r2SCAN+rVV10 predicts that SnGeO4 in P2/c has an atomic volume of 10 Å3/atom. phonons at Γ and the response to a field (r2SCAN+rVV10) gives rhombohedral Bi2TeS2 in R-3m an εs (AMSET input) of 79.2 and an effective polar optical phonon energy of 23 meV. GGA-PBEsol gives the (110) facet of cubic CaCu4In in F-43m a WF of 3.8 eV. r²SCAN predicts that SrRhBi in P21/c has an atomic volume of 28 Å3/atom.